Simulation summary

r2SCAN+rVV10 gives Hf(NO3)4 adsorbed on Cu(111) (clean surface) (surface cell area 0.88 nm²) (remark: the adsorbed molecule has a nearly broken bond) a shortest distance from the molecule's O to the surface's Cu of 1.96 Å, a largest relative N–O bond length change (elongation) in the adsorbed molecule of 22 % and a net Bader charge of the adsorbed molecule of -1.46 e.